* CdZn4S5 (R3m): PET-OMAD-S (machine-learned potential) V/N 20 A^3/atom
* monoclinic Cd1 Li2 S1 Se2 Si1 Te1 (Cm, no. 8): GGA-PBEsol V/N 24 A^3/atom
* tetragonal Ta-Nb-Ti compound Ta4Nb3Ti (P4/mmm, no. 123): r²SCAN ρ_calc 12.18 g/cc, mean NN distance 2.847 angstrom, a 3.300 angstrom, c 13.15 angstrom, average nearest-neighbor distance at the 8-coordinate Ti site 2.856 angstrom
* rhombohedral Cu3 S3 Ta1 Te1 (R3m, no. 160), [0001], [1-100] shear strain component = +3.38%: PET-MAD-S 1.6 (machine-learned potential) lowest optical-branch frequency at the BZ center (negative for an imaginary mode) 71.86 1/cm
* tetragonal MnInGaTe4 (manganese indium gallium telluride) (I-4, no. 82): GGA-PBEsol (remark: not the ground state) lowest optical-branch frequency at the BZ center (negative for an imaginary mode) 47.62 1/cm
* orthorhombic IrRuO4 (iridium ruthenium oxide) (Cmmm, no. 65), 1/1 superlattice: HSE D(E) averaged from about 0.4 eV below to about 0.4 eV above E_F 0.298 states/eV per atom
* orthorhombic Hf2ZrNbN4 (hafnium zirconium niobium nitride) (Pmmm, no. 47): GGA-PBEsol Debye temperature from elastic constants 564.9 K
* γ-TaNO, (001)-plane biaxial strain: -1.6%: r²SCAN strain-induced change in total energy 10.81 meV/atom, mean in-plane stress σ_∥ (positive = tensile) -8.128 GPa
* tetragonal Ga2 Ge1 S1 (I-42d, no. 122): HSE calculated minimum direct band gap 1.460 eV, direction-averaged hole mass m_h (harmonic mean) 0.297 m0
* BaAs (P-6m2): GGA-PBEsol G_H 16.59 GPa, Young's modulus (Voigt–Reuss–Hill average) 43.08 GPa, elastic constant C11 67.50 GPa, elastic constant C12 41.34 GPa, elastic constant C13 15.31 GPa
* cubic Ti-Ni-Cu-Zn compound TiNiCuZn (F-43m, no. 216): PET-OMat-S (machine-learned potential) enthalpy of formation -0.3 eV atom⁻¹
* cubic ordered Mg0.75Cd0.25Te (P-43m, no. 215), -1.5% strain along [111], no Poisson relaxation: r²SCAN mean NN distance 2.783 angstrom, smallest first-neighbour distance of magnesium 2.775 angstrom, longest Mg bond length in the first coordination shell 2.784 angstrom
* orthorhombic Ge2 S1 Se3 Sn2 (Pmm2, no. 25): r²SCAN (remark: without LO-TO splitting) top zone-centre optical mode 227 1/cm
* orthorhombic Mn-Os-Al compound MnOs2Al3 (Cmmm, no. 65): HSE D(E) averaged from about 0.4 eV below to about 0.4 eV above E_F 0.206 states/eV per atom, max. atomic spin moment m_s 3.929 μ_B
* chalcopyrite BeGeN2: PET-MAD-S 1.6 (machine-learned potential) lowest optical-branch frequency at the BZ center (negative for an imaginary mode) 266.2 1/cm, average κ_L at room temperature 77.55 W/(m K), phonon thermal conductivity κ_ph in the plane normal to c at room temperature 75.70 W/(m K), lattice thermal conductivity κ_L along c at room temperature 81.25 W/(m K), isotropic average of the lattice thermal conductivity tensor at room temperature in the absence of isotopic disorder 93.86 W/(m K)
* orthorhombic WIn2BiO8 (tungsten indium bismuth oxide) (Cmmm, no. 65): GGA-PBEsol Debye temperature from elastic constants 412.7 K
* tetragonal Au-Pt-Zn compound AuPt2Zn (P4/mmm, no. 123): r²SCAN ρ_calc 17.64 g/cc, mean NN distance 2.780 angstrom, a 3.976 angstrom, c 3.886 angstrom, average nearest-neighbor distance at the 12-coordinate Pt site 2.790 angstrom
* monoclinic K1 Na5 O2 S1 (Cm, no. 8): HSE calculated band-gap energy 2.3 eV
* AlIn2GaS2Se4 (P1): r²SCAN direction-averaged hole mass m_h (harmonic mean) 1.259 m0, Γ-point frequency of the computational cell's topmost phonon branch 482.2 1/cm, mixing energy relative to InGaSSe2 and AlInSSe2 in the Cc structure 0.497 meV/atom
* triclinic P1 Se4 Y1 (P-1, no. 2), external pressure of 1 GPa: MACE-MPA-0+D3(BJ) (machine-learned potential) lowest optical-branch frequency at the BZ center (negative for an imaginary mode) 38.65 1/cm
* tetragonal In4 N1 P2 Sb1 (P-4m2, no. 115): HSE elastic constant C33 90.18 GPa, elastic constant C44 38.66 GPa, Voigt-Reuss-Hill Poisson ratio ν_VRH 0.305, Vickers hardness (empirical model) 4.854 GPa, isotropic aggregate V_P 4.545 km s⁻¹, transverse wave speed c_T in a polycrystalline solid 2.409 km s⁻¹
* hexagonal ordered Mg0.5Zn0.5O (P63mc, no. 186): GGA-PBEsol V/N 12 A^3/atom
* tetragonal ordered ZnSe0.4Te0.6 (I-4m2, no. 119): GGA-PBEsol lowest optical-branch frequency at the BZ center (negative for an imaginary mode) 43.23 1/cm
* tetragonal K2SrSnTe4 (potassium strontium tin telluride) (I-42m, no. 121), -1.5% uniaxial deformation along [100]: DFT-LDA strain-induced change in total energy 0.861 meV/atom, uniaxial stress (tension positive) -0.539 GPa
* tetragonal ordered Ge0.125Si0.875 (P-4m2, no. 115), (001)-plane biaxial strain: +3%: r²SCAN ε_zz (z normal to the (001) plane) -2.211 %
* cubic Nb-V-W compound NbV4W (F-43m, no. 216): GGA-PBEsol V/N 14 A^3/atom
* CsRbCaCl4 (I4mm), -1.2% biaxial strain in the (001) plane: GGA-PBEsol V/N 33 A^3/atom
* hexagonal Zn3Si (zinc silicide) (P63/mmc, no. 194): GGA-PBEsol (remark: doubtful: the cell is unstable against strain in DFT) elastic constant C11 78.20 GPa, elastic constant C12 128.0 GPa, elastic constant C13 72.15 GPa, elastic constant C33 88.87 GPa, elastic constant C44 -15.41 GPa
* tetragonal AlNbO4 (aluminum niobium oxide) (I-4m2, no. 119): GGA-PBEsol calculated band-gap energy 1.8 eV
* AgPS3 (Immm): r²SCAN enthalpy of formation -0.1 eV atom⁻¹
* Al6NP4As (P3m1): GFN1-xTB (tight binding) V/N 20 A^3/atom
* tetragonal PtPdNi2Si2 (platinum palladium nickel silicide) (P4mm, no. 99), -0.8% uniaxial deformation along [001]: LAK D(E) averaged from about 0.2 eV below to about 0.2 eV above E_F 0.158 states/eV per atom, strain-induced change in total energy 0.500 meV/atom, uniaxial stress (tension positive) -2.033 GPa